First-principles data

compound; symmetry; case; method; remark; substitution energy [eV]
SnSb2Se2Te2; R3m; Al substituting for Sn, 1 in 4; DFT (r2SCAN); doubtful: it includes the strain energy of another functional's geometry; -0.09
β-TaNO; -; Nb incorporated on the Ta sublattice (NbTa), on 1 of 8 sublattice sites; DFT (PBE); -; 0.51
PtSSe; P3m1; Cl substituting for Se (site 3 of 4), 1 in 12; rev-vdW-DF2; -; 0.23
ThRhSi3; I4mm; Zn incorporated on the Si sublattice (ZnSi) (4-fold site), on 1 of 15 sublattice sites; PET-MAD-S 1.6 (machine-learned potential); -; 0.07
zinc-blende GaSb; F-43m; Ge substituting for Ga, 1 in 16; DFT (PBE); doubtful; 0.90
Si2CGe; Pmn21; Al incorporated on the Si sublattice (AlSi) (4-fold site), on 1 of 16 sublattice sites; DFT (PBEsol); -; -0.95
D023 HfAl3; -; Mo incorporated on the Hf sublattice (MoHf), on 1 of 10 sublattice sites; r2SCAN+SOC; doubtful: it includes the strain energy of another functional's geometry; 1.09
SnGeSiN4; Imma; Sb incorporated on the Ge sublattice (SbGe), on 1 of 4 sublattice sites; DFT (PBE); doubtful; 2.38